missing O atom with 2 H atoms added, near the boundary of amorphous HfO2 on amorphous InGa3Zn2O8, a-HfO2 side of interface 1, d = 5.8 Å / TASK (remark: one site in one model; one charge is only metastable; the passivant doesn't stay bonded at the defect; the same calculation in HSE06 missed its lab check) / +4/+3 trap level above the valence band edge of amorphous InGa3Zn2O8: 4.34 eV
missing gallium atom near the interface of amorphous Al2O3 grown on amorphous InGa3Zn2O8, a-InGa3Zn2O8 side of interface 1, d = 2.2 Å / HISS (remark: one site in one model; the same calculation in HSE06 missed its lab check) / +2/+1 trap level above the valence band edge of amorphous InGa3Zn2O8: 1.44 eV